Compound & Space group & Case & Theory & Remark & Result & experimental value \\
\hline
the reaction Ru(hfac)2(CO)2* → Ru(hfac)(CO)2* + hfac* on Ru(0001) precovered with 3.8 CO per nm² & - & 1.59 nm² cell, hfac: hexafluoroacetylacetonate & r²SCAN+rVV10//rev-vdW-DF2 & the same calculation in rev-vdW-DF2 missed its lab check on clean surfaces' barriers; a lower path may have been missed; DFT didn't follow the whole path; an earlier saddle may be higher & activation barrier from the adsorbed reactant 0.56 eV; energy of the transition state relative to the gas-phase reactant -3.30 eV & - \\
NTi2 & P42/mnm, no. 136 & anti-rutile-type structure, in tension along [001], other stresses relaxed & RPBE & - & true tensile stress (at 15% tensile strain) 31.3 GPa; true tensile stress (at 17.5% tensile strain) 33.3 GPa; true tensile stress (at 20% tensile strain) 34.8 GPa; true tensile stress (at 22.5% tensile strain) 35.7 GPa; true tensile stress (at 25% tensile strain) 36.3 GPa; true tensile stress (at 27.5% tensile strain) 36.4 GPa & - \\
β-Ga2O3 film (C2/m phase, (010) orientation, free-standing, 10 cation layers) & - & indexing cell: 12.2 × 3.0 × 5.8 Å, surface substitution: 3 O by 2 N, substitutions per face: 2 per 69 Å² cell & r²SCAN+rVV10 & not checked against measurements; it may have no barrier to the lower form; only metastable & polar displacement of the cations relative to the anions in the film's middle (in-plane magnitude) 0.056 Å; polar displacement of the cations relative to the anions in the film's middle (out-of-plane magnitude) 0.015 Å & - \\
SiH2I on Si-terminated PtSi(011) (cell axes b < a < c) pre-covered with 17.7 Pt/nm² & - & 1.58 nm² of surface per periodic cell & rev-vdW-DF2 & the surface itself rearranges; an adsorbed state may be short-lived & net Bader charge on the adsorbate 0.98 e; work function change on adsorption -0.41 eV; highest harmonic wavenumber of the adsorbate 2141 cm-1 & - \\
aqueous cleavage of the Si-H bond of SiH2(CH3)-H (a cluster model of hydrogen-rich SiC or SiCO) by water & - & neat H₂O, direct path not via an adduct, 3 added explicit H₂O & ωB97M-V/C-PCM//B3LYP-D4 & this method missed its lab check; the change with temperature is unreliable & log10 of the Eyring rate per bond in s⁻¹ (80 °C, in pure water) -9.9; log10 of the Eyring rate per bond in s⁻¹ (160 °C, in pure water) -7.2 & - \\
bare Ir(111) surface & - & C atom (bonded to O and Co; one of 2 alike) of intact adsorbed dicobalt hexacarbonyl tert-butylacetylene, θ = 0.63 nm⁻² & PBEsol ΔSCF on r²SCAN+rVV10 geometries & not checked against measurements; partly dissociated, with a bond stretched by over 18%; at best metastable, as a reacted form is lower & core-level C 1s binding-energy shift (relative to C bonded to O and Co in gaseous CCTBA, a mean over 6 such atoms, after adding the adsorbate-free surface's work function) -1.80 eV & - \\
amorphous In-Ga-O with In:Ga = 3:1 & - & O atom (bonded to 2 In and 1 Ga at 1.94 to 2.09 Å), quenched sample no. 7, free of defects & r2SCAN & such values missed their lab check; a learned potential made the glass & quadrupole coupling C_Q of ¹⁷O 5.16 MHz; field-gradient asymmetry η 0.16 & - \\
GaSb(110) at zero adsorbate coverage & - & etch step (*Sb)2(*SbBr)GaBr → the surface without it + GaBr(g) (GaBr leaving; once the site has reacted with 1 Br2), simulation cell with a 1.58 nm² cross-section parallel to the surface & rev-vdW-DF2//r²SCAN+rVV10 & not checked against measurements; it's only for a move to another site; the saddle may be that of another motion & activation barrier 1.27 eV; reverse barrier (from the adsorbed products) 0.67 eV; overall barrier (largest rise from any state to a later one, desorption included) 1.43 eV & - \\
reactant complex of the gas-phase protolysis Rh(hfac)(CO)2 + N2H4 → Rh(NH2NH)(CO)2 + Hhfac & - & singlet; Hhfac: hexafluoroacetylacetone (enol), hfac: hexafluoroacetylacetonate & ωB97X-D3(BJ) & - & entropy at 298 K and 1 bar relative to the separated reactants -150.5 J/(mol K); total Hirshfeld charge on the first reactant's atoms -0.23 e & - \\
molybdenum substituted for silicon at the (112)[1-10] symmetrical tilt grain boundary in C11b-structured WSi2 & - & 0.82 nm² per solute atom & r2SCAN & not checked against measurements; the solute relaxes over 1 Å off that site & segregation energy from a substitutional site in bulk WSi2 (negative if bound) (most stable site) -2.82 eV & - \\
amorphous In-Zn-O with In:Zn = 1:1 & - & O atom (bonded to 2 In and 3 Zn; 3.11 Å from the defect) at an O vacancy with one H 4.2 Å away (charge +1; as H on metal; the missing O was bonded to 3 In and 1 Zn; the metals nearest to the vacant site are In at 2.0 Å, In at 2.3 Å, In at 2.5 Å, Zn at 2.6 Å and Zn at 2.6 Å) & LAK on r²SCAN geometries & such values missed their lab check; a learned potential made the glass & quadrupole coupling C_Q of ¹⁷O 0.70 MHz & - \\
amorphous 1:2:1 indium-gallium-zinc oxide & - & O atom (of a hydroxyl; neighbours In at 2.16 Å (which has 5 O), In at 2.24 Å (5 O), In at 2.65 Å (5 O); H at 0.974 Å; 0.97 Å from the defect) at an O vacancy holding two H (charge +2; as one H on metal and a hydroxyl; the missing O was bonded to 2 In, 1 Ga and 1 Zn; nearest metals Zn at 2.0 Å, In at 2.2 Å, In at 2.3 Å, Ga at 2.5 Å and In at 3.4 Å) & HSE06 ΔSCF on r²SCAN geometries & a learned potential made the glass; without the cell's charged background, about 0.2 eV higher per unit of positive charge & core-level O 1s binding-energy shift (relative to its element's mean in the defect-free film) 1.93 eV & - \\
amorphous In-Ga-Zn oxide (In:Ga:Zn = 1:4:1) & - & O atom (bonded to 1 In, 2 Ga and 1 Zn; 2.57 Å from the defect) at an O vacancy holding one H (charge -1; as H on metal; the missing O was bonded to 3 Ga and 1 Zn; nearest metals Ga at 1.5 Å, Ga at 1.8 Å, Zn at 2.2 Å, Ga at 2.4 Å and Zn at 3.4 Å) & r2SCAN & not checked against measurements; a learned potential made the glass; it may ionize in a larger cell; metals trap two of the electrons, and in HSE06 such forms are almost never as stable as charge +1; without the cell's charged background, about 0.2 eV higher per unit of positive charge; with the core hole its sign may differ & initial-state O 1s binding-energy shift (relative to its element's mean in the defect-free film) -0.14 eV; initial-state O 1s binding-energy shift (relative to the same atom without the defect) -0.25 eV & - \\
SiMe3F adsorbed on bare monoclinic ZrO2(-111) & - & molecular adsorption, coverage 0.75 nm⁻² & r²SCAN+rVV10 & at best metastable, as a reacted form is lower in r2SCAN+rVV10 & shortest bond from adsorbate F to surface Zr 2.34 Å; largest change in Si-F bond length on adsorption 0.053 Å; largest change in Si-C bond length on adsorption -0.011 Å & - \\
rhombohedral Bi2Te3 & R-3m, no. 166 & cobalt replacing bismuth & r²SCAN+rVV10 & this charge state isn't settled & Bader charge of the Co atom (defect charge 0) 0.37 e & - \\
diamond cubic Si & Fd-3m, no. 227 & ruthenium interstitial defect, spin magnetic moments of 1 and 2 μB in charge states +1 and 0, respectively & r2SCAN & one charge would lose its carrier to a band; this method missed its lab check & transition level above valence band (+1/0) -0.05 eV; transition level below conduction band (+1/0) 0.82 eV & Si (Fd-3m): defect level above the valence band 0.26 eV (for Ru, donor, interstitial (uncertain)), defect level above the valence band 0.26 eV (single crystal, for Ru, donor, interstitial, DLTS) \\
amorphous In-Zn-O with In:Zn = 1:5 & - & O atom (of a hydroxyl; neighbours Zn at 1.99 Å (which has 4 O), Zn at 2.04 Å (4 O), Zn at 2.16 Å (5 O); H at 1.024 Å; 1.02 Å from the defect) at interstitial H (charge +1; as a hydroxyl; nearest metals Zn at 2.2 Å, Zn at 2.4 Å, Zn at 2.5 Å, Zn at 2.6 Å and Zn at 3.0 Å) & HSE06 on r²SCAN geometries & such values missed their lab check; a learned potential made the glass; includes a lasting rearrangement of the glass; the sign means little, as η is near 1 & quadrupole coupling C_Q of ¹⁷O 2.86 MHz; field-gradient asymmetry η 0.90 & - \\
InGaZnO4 (space group R3m) doped with 1.4×10²¹ cm⁻³ As on 11.1% of the Zn sites & - & crystal with Ga layers and Zn layers kept apart, neutral dopants (q = 0) in a periodic array, cell vectors fixed at the undoped r2SCAN lattice, site symmetry 1, no spin-orbit interaction & LAK on r²SCAN geometries & not checked against measurements; another form is close in energy, and other methods may prefer it & shift of the valence band edge on doping (aligned at the host's cores) 0.012 eV; spectral weight kept by the valence band edge 53 %; share of the valence band edge on As 0.3 %; shift of the conduction band edge on doping (aligned at the host's cores) 0.257 eV; spectral weight kept by the conduction band edge 76 %; share of the conduction band edge on As 6.0 % & - \\
gas-phase oxidative addition of CH3CH2I to Pt(CH2CHCH2)2 to form Pt(CH2CHCH2)2(C2H5)I & - & - & transition-state theory with Eckart tunneling on PW6B95-D3(BJ)//ωB97X-D3(BJ) & the same calculation in ωB97M-V missed its lab check on rates; may be far slower at low pressure; backside and radical paths weren't searched & log10 of the rate constant in cm³ molecule⁻¹ s⁻¹ (100 °C, high-pressure limit) -32.2; log10 of the rate constant in cm³ molecule⁻¹ s⁻¹ (200 °C, high-pressure limit) -28.5; log10 of the rate constant in cm³ molecule⁻¹ s⁻¹ (300 °C, high-pressure limit) -26.0; log10 of the rate constant in cm³ molecule⁻¹ s⁻¹ (400 °C, high-pressure limit) -24.3 & - \\
hexagonal La2O3 & P-3m1 & C on O's site, net spin 1 μB at charge +3 and 2 μB at charge +2, in a metastable form at charge +2 & DD-r²SCAN & one charge is never the lowest (negative U) & mass-weighted displacement ΔQ between the charge states (+3/+2) 4.71 amu^½ Å; largest displacement of an atom between the charge states (+3/+2) 0.35 Å & - \\
Hf(NH2)Br(a) → HfBr(a) + NH2(a), HfN(100), Hf/N termination & - & - & RPBE//rev-vdW-DF2 & - & activation barrier from the adsorbed reactant 1.57 eV & - \\
HfS2 (P-3m1) with P on 1.04% of the S sites (3.1×10²⁰ cm⁻³) & - & bulk layered crystal, periodic array of neutral dopants, at the undoped r2SCAN+rVV10 lattice, no spin-orbit coupling & LAK on r²SCAN+rVV10 geometries & not checked against measurements & theoretical mean energy of the minority-spin impurity band in the gap (above the valence band edge) 0.65 eV; theoretical bottom of the minority-spin impurity band in the gap (above the valence band edge) 0.63 eV; theoretical top of the minority-spin impurity band in the gap (above the valence band edge) 0.67 eV; filling of the minority-spin impurity band in the gap 0.0 %; share on P of the minority-spin impurity band in the gap 35 %; share on P's neighbors of the minority-spin impurity band in the gap 23 % & - \\
cubic diamond (C) & - & substitutional aluminum paired with substitutional aluminum, charge 0, atom: C with 3 C at 1.51 to 1.52 Å and 1 Al at 1.84 Å, 1.8 Å from the defect & r²SCAN ΔSCF & such values missed their lab check; one k-point can split like atoms by about 0.3 eV & core-level C 1s binding-energy shift (relative to the perfect crystal) -2.45 eV; initial-state part of the C 1s shift (relative to the perfect crystal) -2.52 eV; final-state (screening) part of the C 1s shift (relative to the perfect crystal) 0.07 eV & - \\
(01-12) GaF3 with one additional GaF3 unit & - & reaction Ga* + 3 F* + HI(g) → GaF2I(g) + HF(g) at the added Ga atom (originally bonded to 6 F), simulation cell with a 2.01 nm² cross-section parallel to the surface & RPBE//r²SCAN+rVV10 & r2SCAN+rVV10 missed its lab check on which materials etch & overall reaction energy per atom removed 0.31 eV & - \\